Computed values

Cl solute at the Σ13(510)[001] symmetric tilt grain boundary of fcc Cu, areal solute density 1.02 atoms/nm²; PBEsol (remark: the same calculation in r2SCAN missed its lab check); segregation energy from its most stable site in bulk Cu (negative if bound) (most stable site): -1.22 eV